Simulation summary

PBE run on Co2Si-type Ni₂Ge, -2.25% biaxial strain parallel to (001) finished: lattice parameter a = 5.041 Å, cell parameter along the b axis = 3.749 Å, lattice parameter c = 7.473 Å, calculated density = 8.937 g/cm^3, average nearest-neighbor distance = 2.378 Å, d_min(Ni–first shell) = 2.370 Å
r2SCAN+SOC run on alpha-LiBi finished: ⟨v_F⟩ = 10.79 10⁵ m/s